DFT results

amorphous ternary oxide containing indium and gallium in a mole ratio of 2 to 1, 48 In atoms, undefected host, quenched structure no. 6
functional: DFT (r2SCAN)
remark: not checked against measurements; a learned potential made the glass
SD over atoms of the In 1s chemical shift (initial state): 0.21 eV
lowest In 1s binding energy relative to the mean over In atoms (initial state): -0.54 eV
highest initial-state In 1s core-level shift (CLS) with respect to the atoms' mean binding energy: 0.51 eV

a-In–Ga–Zn–O with cation ratio In:Ga:Zn = 2:3:1, 24 In atoms, undefected host, quenched structure no. 6
functional: DFT (r2SCAN)
remark: not checked against measurements; a learned potential made the glass
SD over atoms of the In 1s chemical shift (initial state): 0.30 eV
lowest In 1s binding energy relative to the mean over In atoms (initial state): -0.52 eV
highest initial-state In 1s core-level shift (CLS) with respect to the atoms' mean binding energy: 0.62 eV

a-In–Ga–Zn–O with cation ratio In:Ga:Zn = 3:1:1, 42 In atoms, undefected host, quenched structure no. 6
functional: DFT (r2SCAN)
remark: not checked against measurements; a learned potential made the glass
SD over atoms of the In 1s chemical shift (initial state): 0.22 eV
lowest In 1s binding energy relative to the mean over In atoms (initial state): -0.45 eV
highest initial-state In 1s core-level shift (CLS) with respect to the atoms' mean binding energy: 0.51 eV

amorphous ternary oxide containing indium and zinc in a mole ratio of 2 to 1, 48 In atoms, undefected host, quenched structure no. 5
functional: DFT (r2SCAN)
remark: not checked against measurements; a learned potential made the glass
SD over atoms of the In 1s chemical shift (initial state): 0.23 eV
lowest In 1s binding energy relative to the mean over In atoms (initial state): -0.42 eV
highest initial-state In 1s core-level shift (CLS) with respect to the atoms' mean binding energy: 0.57 eV